formula & space group & case & functional & remark & result \\
\hline
cubic Al4Sb3As & P-43m, cubic & substitutional Li impurity at the Al site, an ordered alloy & DFT-HSE06 & not converged with the cell's size; spin-orbit coupling matters here, and is left out & (−/0) level relative to the valence band maximum 0.08 eV; (−/0) level's depth below the conduction band minimum 1.35 eV \\
amorphous Si2N2O terminated with 1.7 NH2, 3.4 OH and 3.4 NH groups per nm² & - & etch step (*N)(*O)2SiF + HF(g) + HF(g) → (*N)(*O)SiF2 + *OH + HF(g) (HF breaking the Si-O back bond, with a second HF as the proton's relay), at the Si that starts bonded to F at 1.59, O at 1.62, O at 1.62 and N at 1.70 Å, whose 1.62 Å bond breaks, 1.18 nm² cell & r²SCAN+rVV10 & not checked against measurements; its edge-sharing tetrahedra may be unusually reactive; one patch of a glass that a learned potential made; one site of one small amorphous model; the surface is metastable, as it has a lower form & reaction energy from separated reactants to separated products -0.48 eV; ΔE_rxn from isolated reactants to adsorbed products (before desorption) -1.17 eV; desorption energy of the gas-phase product 0.69 eV \\
aqueous-phase attack of H2O on the oxide of SiGe (modeled by the Ge(OH)F2-OSiH3 cluster) with rupture of the Ge–O bond & - & 3 further explicit waters, in pure water, a second alternative to the lowest path found, associative path & LC-ωPBE-D3(BJ)/SMD//B3LYP-D4 & this method missed its lab check; rough, as a constrained structure stands in for a saddle & Δ‡G at 25 °C (greatest increase from the reactants or any preceding local minimum) 33.5 kJ/mol \\
free-standing (101) slab of tetragonal (P42/nmc) Hf0.5Zr0.5O2 with 5 cation layers & - & indexed on a 3.6 × 3.6 × 5.2 Å cell, Hf and Zr in alternate planes, with 1 HCl taken up on each face per 45 Å² cell & r²SCAN+rVV10 & not checked against measurements; the bare film is only metastable & ΔE_ads per HCl vs. the bare slab (exothermic if negative) -2.151 eV \\